- alpha-ditantalum carbide, copper on the tantalum site, 1 in 18: DFT-r2SCAN average DOS within approximately ±0.4 eV of the Fermi level 0.283 states/eV per atom
- Co5MoTi6 (space group Immm): DFT-r2SCAN average DOS within approximately ±0.4 eV of the Fermi level 0.560 states/eV per atom, spin polarisation in the vicinity of the Fermi level 53.21 %, maximum site-projected spin moment 1.337 Bohr magnetons
- Nb3S8W (space group Cm), vanadium on the niobium site (site 2 of 3), 1 in 9: DFT (LDA) average DOS within approximately ±0.4 eV of the Fermi level 0.571 states/eV per atom, spin polarisation in the vicinity of the Fermi level -0.52 %, maximum site-projected spin moment 0.420 Bohr magnetons
- Ni4RuTa (space group F-43m), cobalt on the ruthenium site, 1 in 4: DFT-r2SCAN average DOS within approximately ±0.4 eV of the Fermi level 0.984 states/eV per atom, spin polarisation in the vicinity of the Fermi level -18.29 %, net μ_spin per cell 7.073 Bohr magnetons, maximum site-projected spin moment 1.835 Bohr magnetons